Calculations on trigonal Pu2InBr6 in P-31m with r2SCAN+rVV10 yield an electron DOS effective mass of 13 m_e, a conduction-band effective DOS at 300 K of 1.1e+21 cm⁻³, a splitting between the lowest CB and the next like-spin CB of 0.18 eV, a m*_DOS,h of 15 m_e, an effective density of states in the valence band at 300 K of 1.5e+21 cm⁻³ and a ΔE to next VB (same spin) of 0.41 eV.
Calculations on Ni3GeS in Pmc21 with r²SCAN yield a plasma energy of 2.88 eV, an RMS Fermi velocity of 2.99 ×10⁵ m/s, a ρλ of 18.6 ×10⁻¹⁶ Ω m², a plasma frequency along the direction where it is lowest of 2.08 eV, a plasma frequency along the direction where it is highest of 3.60 eV and a ρ × λ (best axis) of 12.1 ×10⁻¹⁶ Ω m².